Calculated properties

[DFT-r2SCAN] Y-Mg-Pd-Zn compound Y2MgPd5Zn2 [P4/mbm, no. 127]: 4d-projected electron count per Y site in the occupied bands = 2.1, yttrium 4d band centre (filled states only, Fermi level at zero) = -2.86 eV, 4d-projected electron count per Pd site in the occupied bands = 9.4, palladium 4d band centre (filled states only, Fermi level at zero) = -3.31 eV, 3d-projected electron count per Zn site in the occupied bands = 9.9, zinc 3d band centre (filled states only, Fermi level at zero) = -7.76 eV